Computed values

r2SCAN meta-GGA run on H interstitial in amorphous InGaZnO₄, charge +1, as a hydroxyl whose O is bonded to Zn at 2.00 Å, Zn at 2.07 Å, In at 2.16 Å, with the next O 1.64 Å from H (remark: a learned potential made the glass; this method's wavenumbers just missed their lab check) finished: harmonic O-H stretch wavenumber = 3092 cm-1, O-H bond length = 0.994 Å, Bader charge of H = 0.60 e